Simulation summary

Task: estimate the r²SCAN+rVV10 result for a shorted capacitor of wurtzite AlN (0001) between Ru(0001) electrodes (8 cation planes thick, hcp Ru strained to fit the film, abrupt single-domain model, with 1/3 H added for each outermost cation at its top interface, polarized away from the top interface, at the interface that the polarization points away from) (remark: not checked against measurements).
Answer: largest outward offset of the film's N from its terminal cation layer 0.57 angstrom